{"compound": "RuCpEt(CO)2 adsorbed on β-Si3N4(0001) with 6.0 F and 6.0 NH per nm²", "system": "intact molecule, surface coverage 0.67 nm^-2", "method": "r2SCAN+rVV10", "net QTAIM charge of the adsorbate [e]": 0.02, "change in vacuum level on adsorption [eV]": -0.38}
{"compound": "Rh(CH₃NC(CH₃)NCH₂) adsorbate on the Rh(111) slab", "method": "rev-vdW-DF2", "net atoms-in-molecules (AIM) charge of the adsorbate [e]": -0.31, "Δφ on adsorption at 1.01 nm² per adsorbate [eV]": -1.44, "highest-frequency harmonic mode of the adsorbate [1/cm]": 3058}